Formula & Space group & Case & Theory & Remark & Result \\
\hline
HCHO on clean monoclinic ZrO2(-111) & - & adsorbed as the whole molecule, 0.75 per square nanometre & ωB97M-V//r²SCAN+rVV10 & a bond of the surface opens & energy of adsorption, negative when adsorption is favorable -1.79 eV \\
alpha-Al2O3 & No. 167 & Al-site Pb (Pb_Al), spin state with total moment 1 μB for defect charge 0 and 0 μB for defect charge -1 & HSE06 & such barriers missed their lab check, and real ones can be far lower & classical electron capture barrier at charge 0 from the configuration coordinate diagram 1.07 eV; Marcus activation energy for electron capture by the defect in charge state 0 1.20 eV; classical hole capture barrier at charge -1 from the configuration coordinate diagram 2.33 eV; Marcus-theory energy barrier to hole capture, initial charge -1 1.72 eV \\
gallium zinc oxide (amorphous, 1 Ga per 5 Zn) & - & O atom (bonded to 1 Ga and 3 Zn; 2.80 Å from the defect) at an O vacancy holding two H (charge 0; as two H on metals; the missing O was bonded to 1 Ga and 3 Zn; nearest metals Ga at 1.6 Å, Zn at 2.1 Å, Zn at 2.2 Å, Zn at 3.0 Å and Zn at 3.5 Å) & r2SCAN & such values missed their lab check; a learned potential made the glass; includes a lasting rearrangement of the glass & ¹⁷O C_Q 2.03 MHz; electric field gradient asymmetry parameter 0.36 \\
rhombohedral AlLaO3 & No. 167 & Mn_i diffusion, path: the lowest for long-range travel, charge +2 & PBEsol & not checked against measurements & migration energy ΔEm 2.24 eV \\
SiO2 on Si0.5Ge0.5(001) with the in-plane lattice parameter of the Si0.5Ge0.5 fixed to that of Si & - & Si dangling bond (backed by two Si and one Ge, a centre of the Pb family) near the interface, 0.9 Å into the Si0.5Ge0.5 from interface 1, total charge 0, reaction: Si• + HF → Si-F + H & RPBE & one path at one site in one model; the released atom ends up bonded, not free; an end point may not be fully relaxed; more than one step, with one saddle converged; the path dips below its end; not checked against measurements & reverse activation energy 1.13 eV \\
diffusion of the interstitial N along the coincidence interface of tetragonal WSi2(110) with Si-terminated 3C-SiC(111) & - & lattices matched 4:9 by surface cells, in-plane rotation 0.2°, SiC lattice strained to fit by -1.7% and -2.5% & PBEsol & the same calculation in r2SCAN missed its lab check; an idealized interface & Em along [-111] 1.68 eV; in-plane diffusion barrier normal to [-111] 1.68 eV; migration barrier along the easiest direction, referenced to bulk 0.82 eV; migration barrier in the easiest direction minus the bulk's, plus the segregation energy -2.73 eV \\
SiH3Cl* → SiH3* + Cl* on CoSi(100) (Co/Si-terminated) with 1.3 nm⁻² of preadsorbed N,N'-diisopropylacetamidinate & - & 1.56 nm² cell, iPr-amd: N,N'-diisopropylacetamidinate & rev-vdW-DF2 & the barrier may be too high, as the path starts above the reactants' lowest state & Si-Cl bond length in the transition state (breaking bond) 2.60 Å; ν‡ (magnitude of the imaginary frequency, fixed slab) 67 cm-1; net Bader charge of the adsorbate at the transition state -0.43 e; E_ZPE(TS) − E_ZPE(IS) -0.03 eV \\
cubic AlGa7As8 & No. 216 & Al-site K (K_Al), chemically ordered alloy, growth conditions giving the lowest formation energy, Δμ(K) = -1.08 eV, Δμ(Al) = -1.06 eV with respect to elemental K and Al & r²SCAN with HSE06 band edges & not converged with the cell's size; not checked against measurements & formation energy at the VBM for charge state +2 4.25 eV; formation energy at the VBM for charge state 0 3.61 eV; formation energy at the VBM for charge state -2 5.18 eV \\
the gas-phase protolysis TaH3Cp2 + HCl → TaH2Cp2Cl + H2 & - & - & ωB97M-V//ωB97X-D3(BJ) & - & Eckart tunneling correction factor for the highest transition state at 100 °C 1.2; Eckart tunneling correction factor for the highest transition state at 200 °C 1.1; Eckart tunneling correction factor for the highest transition state at 300 °C 1.1; Eckart tunneling correction factor for the highest transition state at 400 °C 1.1 \\
tetragonal (P42/nmc) Hf0.5Zr0.5O2 co-doped with 6.25 at.% Sc and 6.25 at.% P (cation basis) & - & 0 GPa, Hf14Zr14Sc2P2O64 quasirandom supercell, single configuration & r²SCAN+rVV10 & not checked against measurements; the tetragonal cell is distorted, and is tetragonal only on average; the cell is held, and may deform if free & mean optical dielectric constant 4.75 \\
gallium zinc oxide (amorphous, 5 Ga per 1 Zn) & - & O atom (neighbours Ga at 1.80 Å (which has 4 O), Ga at 1.84 Å (3 O); 2.34 Å from the defect) at an O vacancy (charge 0; the missing O was bonded to 3 Ga; nearest metals Ga at 1.2 Å, Ga at 1.7 Å, Ga at 2.6 Å, Ga at 3.1 Å and Ga at 3.1 Å), 1 eV line broadening, absolute energy scale set by the measured peak of ZnO & r²SCAN with half a core hole & not checked against measurements; a learned potential made the glass; includes a lasting rearrangement of the glass & O K-edge absorption cross section at the 1st of 4 peaks 0.89 Mb; X-ray absorption cross-section σ at the 2nd of 4 O K-edge peaks 1.19 Mb; O K-edge absorption cross section at the 3rd of 4 peaks 0.59 Mb; O K-edge NEXAFS peak height (absolute cross section, 4th of 4 peaks) 0.47 Mb \\
adsorbate-free Ni (111) facet & - & N atom (in NH2; bonded to 2 H, and to 2 Ni of the surface; one of 2 alike) of the adsorbed product of the step N2H4 → NH2* + NH2* (N2H4 dissociates at its N-N bond), adsorbed at a surface density of 1.20 × 10¹⁴ per cm² & PBEsol ΔSCF on r²SCAN+rVV10 geometries & the product may have lower forms & N 1s binding energy (referenced to the Fermi level, calibrated to one measured line) 397.95 eV \\
all-amorphous Al2O3-on-InGaZnO4 stack & - & O vacancy with added 2 Cl (charge 0; 0.4 Å into the amorphous InGaZnO4 from the interface; nearest its centre are Cl at 0.9 Å, Cl at 2.4 Å and Al at 2.5 Å) in a stack & PBEsol on HSE06 geometries & atoms' shifts narrowly missed their lab check; one small model of the interface; includes a wider rearrangement of the stack & defect-induced initial-state O 1s CLS of a single atom at 5.0 Å from the centre of the defect 0.00 eV \\
Co at the Σ5 (001) twist grain boundary in fcc Cu & - & substituting for Cu, 3.13 solute atoms per nm² & LDA + Landauer transport & the same calculation in r2SCAN missed its lab check on pure metals' clean boundaries; the functionals differ widely on the added resistance; what a magnetic solute adds depends strongly on the functional; may not be converged & RA_↑ 0.354 fΩ m²; RA_↓ 1.45 fΩ m² \\
monoclinic HfO2 & P21/c & Ba on Hf's site next to interstitial Cu, in its lowest form at each charge & HSE06 & not checked against measurements & V_rel (q = 0) 26.1 Å^3 \\
wurtzite AlN & P63mc & interstitial N, charge -1, Cs symmetry & r2SCAN & - & N-N bond distance at the defect site 1.506 Å; total spin magnetic moment 0 Bohr magnetons \\